First-principles data

Crystal; Theory; Remark; Separation energy per unit area with respect to the crystal's relaxed free surfaces [J/m²]; Ideal brittle fracture energy of the perfect lattice on the GB planes [J/m²]
Σ39 (111) twist grain boundary in fcc Al; r2SCAN meta-GGA; not checked against measurements; 1.55; 1.87